{"compound": "TaSiC2", "space_group": "P3m1", "system": "neutral Ta-on-Si antisite (site 1 of 3), 36-atom cell", "method": "DFT (PBE)", "density of states within about 0.4 eV of the Fermi level [states/eV per atom]": 0.355}